Computed values

O2* → 2 O* on Ir(111) / optB88-vdW//rev-vdW-DF2 (remark: not checked against measurements) / reaction energy (each species adsorbed separately): -2.37 eV
the reaction cyclo[CCCHCHCH]* → CCHCHCHC* on Si-terminated Mo3Si(110) / RPBE//rev-vdW-DF2 (remark: not checked against measurements) / reaction energy (each species adsorbed separately): 0.34 eV
hydroxylated m-ZrO2(-111) (4.5 bridging OH nm⁻²), reaction O-H* + O-HfCl3* → (O)2HfCl2* + HCl (later ligand exchange; following O-H* + HfCl4 → O-HfCl3* + HCl; the grafted Hf is bonded to two O and one OH of the surface), A = 1.33 nm² per surface cell / r2SCAN+rVV10 (remark: not checked against measurements) / reaction energy (to the separated products): 2.21 eV / reaction energy (to the separated products, at the best site found): 1.98 eV / reaction energy (to the adsorbed products, before desorption): 1.54 eV / desorption energy of the gaseous product: 0.67 eV
reaction TiCpCl3* + H* → TiCl3* + CpH* on N/Ti-terminated TiN(100) / optB88-vdW//rev-vdW-DF2 (remark: this method puts whole depositions too far uphill) / reaction energy (each species adsorbed separately): -0.08 eV
otherwise hydrogen-covered silicon (001)-(2×1) surface, reaction SnCl4(g) → SnCl3* + Cl* (dissociative adsorption) at neighbouring atoms of two dimers in one row (bare Ge and bare Ge), A = 2.36 nm² per surface cell / r2SCAN+rVV10 (remark: not checked against measurements) / reaction energy (from the separated reactants to the product): -2.78 eV
CH3C(C)CH2* decomposition to CH2C(C)CH2* + H* over Mo/N-terminated β-Mo2N(001) / optB88-vdW//rev-vdW-DF2 (remark: not checked against measurements) / reaction energy (each species adsorbed separately): -0.45 eV
dissociation of adsorbed CO2 into adsorbed CO and O on Mo/Si-terminated tetragonal MoSi2(110) / optB88-vdW//rev-vdW-DF2 (remark: not checked against measurements) / reaction energy (each species adsorbed separately): -1.39 eV
Al(CH3)F* → Al(CH3)* + F* on Mo(110) / optB88-vdW//rev-vdW-DF2 (remark: this method puts whole depositions too far uphill) / reaction energy (each species adsorbed separately): 0.17 eV
decomposition of surface-bound C2H6 to 2 surface-bound CH3 fragments on the Ru(0001) facet / RPBE//rev-vdW-DF2 (remark: not checked against measurements) / reaction energy (each species adsorbed separately): 0.09 eV
dissociation of Si(CH3)(OC(CH3)(CHC(CH3)(O)))* into SiOC(CH3)(CHC(CH3)(O))* and CH3* on the Co(0001) surface / r2SCAN+rVV10//rev-vdW-DF2 (remark: not checked against measurements) / reaction energy (each species adsorbed separately): 0.80 eV
amorphous Ta2O5 film surface with an areal OH density of 4.7/nm², reaction HfCp2Cl2 → Hf(C5H5)2Cl* + Cl* (HfCp2Cl2 = dichlorobis(cyclopentadienyl)hafnium), A = 1.27 nm² per cell / rev-vdW-DF2//r2SCAN+rVV10 (remark: not checked against measurements; one patch of a glass that a learned potential made; the slab has a lower form) / reaction energy (from the separated reactants to the adsorbed products): -1.17 eV
RuCl2(CO)3* + SiH3* → RuCl(CO)3* + SiH3Cl* on Ru/Si-terminated RuSi(110) (CsCl-type) / optB88-vdW//rev-vdW-DF2 (remark: this method puts whole depositions too far uphill) / reaction energy (each species adsorbed separately): -0.44 eV
beta-Si3N4 (0001) with 6.0 OH and 6.0 NH groups per nm², reaction O-[C3H9Si]* + MoCl5 → O-MoCl4* + [C3H9Si]Cl at a full inhibitor layer of (dimethylamino)trimethylsilane (bound by SiMe3(NMe2) + H* → SiC3H9* + C2H7N; 2.0 per nm²), A = 1.50 nm² per cell / rev-vdW-DF2//r2SCAN+rVV10 (remark: not checked against measurements; the slab has a lower form) / reaction energy (from the separated reactants to the adsorbed products): 0.02 eV
CH3CHO* → CH3CO* + H* on Rh(111) / rev-vdW-DF2 (remark: not checked against measurements) / reaction energy (each species adsorbed separately): -0.64 eV
CH2NCH(a) → CH2NC(a) + H(a) on NiSi(111)-Ni/Si / optB88-vdW//rev-vdW-DF2 (remark: not checked against measurements) / reaction energy (each species adsorbed separately): 0.12 eV
reaction Ni(tmeda)* → Ni* + tmeda* on Ni(111), tmeda: tetramethylethylenediamine / rev-vdW-DF2 (remark: this method puts whole depositions too far uphill) / reaction energy (each species adsorbed separately): 0.96 eV
dissociation AlH(acac)* → AlH* + acac* on the Al/Ir-terminated IrAl(110) surface, acac: acetylacetonate / optB88-vdW//rev-vdW-DF2 (remark: this method puts whole depositions too far uphill; a bond is so stretched that an adsorbate may be little more than its pieces) / reaction energy (each species adsorbed separately): 1.54 eV
C2H2(a) → CHC(a) + H(a) on Al3Sc(111)-Al/Sc / rev-vdW-DF2 (remark: not checked against measurements) / reaction energy (each species adsorbed separately): 0.38 eV
O atom transfer from adsorbed OSiO to the Al-terminated RuAl(100) surface, leaving SiO* / r2SCAN+rVV10//rev-vdW-DF2 (remark: not checked against measurements) / reaction energy (each species adsorbed separately): 1.07 eV
amorphous HfO2 film surface with an areal OH density of 6.7/nm², reaction O-H* + HfCl4 → O-HfCl3* + HCl, A = 1.19 nm² per cell / optB88-vdW//r2SCAN+rVV10 (remark: not checked against measurements; one patch of a glass that a learned potential made) / reaction energy (from the separated reactants to the adsorbed products): -1.61 eV / reaction energy (from the separated reactants to the separated products): -1.35 eV / desorption energy of the gaseous product: 0.26 eV
surface reaction Nb(CH3)2* + H* → Nb(CH3)* + CH4* on the Si-terminated NbSi2(10-12) surface / RPBE//rev-vdW-DF2 (remark: this method puts whole depositions too far uphill; a bond is so stretched that an adsorbate may be little more than its pieces) / reaction energy (each species adsorbed separately): -0.58 eV
elementary step CH3CHCH2* → CH3CCH2* + H* on the Al-terminated (110) surface of γ-TiAl / rev-vdW-DF2 (remark: not checked against measurements) / reaction energy (each species adsorbed separately): -0.47 eV
Ge(110) with H termination away from the reaction site, reaction SiH2Cl* + H* → SiH2* + HCl(g) (elimination from an adsorbed fragment; the group's Cl leaves with the other site's H) at two bonded surface atoms (Ge-SiH2Cl and Ge-H), A = 1.36 nm² per surface cell / rev-vdW-DF2//r2SCAN+rVV10 (remark: not checked against measurements; other bonds change too) / reaction energy (to the separated products): 1.97 eV / reaction energy (to the adsorbed products, before desorption): 1.71 eV / desorption energy of the gaseous product: 0.25 eV
reaction Si(CH3)3(N(C(CH3)(NCH(CH3)2))(CH(CH3)2))* → Si(CH3)2(N(C(CH3)(NCH(CH3)2))(CH(CH3)2))* + CH3* on Cu(111) / RPBE//rev-vdW-DF2 (remark: not checked against measurements) / reaction energy (each species adsorbed separately): 1.31 eV
amorphous TiO2 with 4.1 OH per nm², reaction [C4H9S]* + MoO2Cl2 → Cl* + [C4H9S]MoO2Cl at a full inhibitor layer of butanethiol (bound by BuSH + OH* → C4H9S* + H2O; 2.7 per nm²), less one molecule per cell,, 1.46 nm² cell / r2SCAN+rVV10 (remark: not checked against measurements; one patch of a glass that a learned potential made) / reaction energy (from the separated reactants to the separated products): -0.06 eV
WO2(CH3)Cl(a) → WO2Cl(a) + CH3(a) on the tungsten (110) surface / RPBE//rev-vdW-DF2 (remark: this method puts whole depositions too far uphill) / reaction energy (each species adsorbed separately): -0.31 eV
α-AlF3(01-12) with an added AlF3 monomer, ligand transfer F* + Sn(acac)2 → acac* + SnF(acac), which hands acac to the added Al atom (originally bonded to 5 F), surface area of 1.92 nm² per cell / HSE06-D3(BJ)//r2SCAN+rVV10 (remark: not checked against measurements; the product has a lower form) / reaction energy (from the separated reactants to the separated products): -0.46 eV / desorption energy of the gaseous product: 1.60 eV
amorphous Zr2Al2O7, reaction Al-O + H2O → Al-OH + H-O of one molecule with one Al-O bond, at one 1.81 Å bond picked for a low transition state, with the attacked Al bonded to 5 O, and the leaving O to 1 Al and 2 Zr at angles of 101° and 125° to the bond / PBE0-D3(BJ) on r2SCAN+rVV10 geometries (remark: the same calculation in r2SCAN+rVV10 missed its lab check on reaction energies; a learned potential made the glass; other bonds change too; the search is unsure in glasses with a metal; the attacked bond doesn't fully break) / reaction energy (from the free gas and the empty glass, negative if favourable): -0.18 eV
CH3CH2CH2* decomposition to CH3CH2CH* + H* on the Si termination of C49-TiSi2(021) in the a < c < b cell setting / optB88-vdW//rev-vdW-DF2 (remark: not checked against measurements) / reaction energy (each species adsorbed separately): 0.45 eV
the reaction SiBr3I* → SiBr3* + I* on Si-terminated tetragonal WSi2(112) / r2SCAN+rVV10//rev-vdW-DF2 (remark: not checked against measurements; an adsorbate has partly split) / reaction energy (each species adsorbed separately): -1.53 eV
reaction MoH2Cp2* → MoH2(cyclo[CCHCHCHCH])(Cp)* + H* on Si-terminated Mo5Si3(110) / r2SCAN+rVV10//rev-vdW-DF2 (remark: this method puts whole depositions too far uphill) / reaction energy (each species adsorbed separately): -0.90 eV
amorphous SiO2 film surface with an areal OH density of 4.1/nm², reaction [CO2]H* + RuO4 → [CO2]ORuO2(OH)* at a full inhibitor layer of HCOOH (bound by HCOOH + OH* → CHO2* + H2O; 4.1 per nm²), A = 1.45 nm² per cell / HSE06-D3(BJ)//r2SCAN+rVV10 (remark: not checked against measurements; one patch of a glass that a learned potential made; the slab has a lower form) / reaction energy (from the separated reactants to the adsorbed products): -3.20 eV